First-principles data

Crystal & Case & Method & Remark & E$_{form}$, charge state +1 [eV] \\
\hline
O-site Cl dopant in a-InGaZnO$_4$ (3 K/ps quench) & E$_F$ at CBM, vs. ½Cl$_2$ and ½O$_2$, original O-site coordination: 1 Ga (1.84 Å) + 2 In (2.06, 2.12 Å) & r²SCAN & a learned potential made the glass; not checked against measurements; one site in one model & 2.09 \\